First-principles data

With r²SCAN, we obtain for HoScPd [Pnma] an average volume per atom of 22.5 Å³ per atom. With r²SCAN, we obtain for RbAgBr₃ [P2₁/c] a heat of formation of -1.01 eV per atom. Calculations on Bi2MnO4 [P21] with r2SCAN+rVV10 yield a magnetic moment per atom of 0.00 Bohr magnetons per atom. With r²SCAN, we obtain for Ce₂Rh₃Si₅ [Ibam] a maximum local magnetic moment of 0.70 μB, a saturation magnetisation μ_0M_s of 0.00 T, an absolute value of the spin polarization at E_F of 0.0 % and an E(lowest non-FM order) − E(FM) of -19 meV per magnetic atom.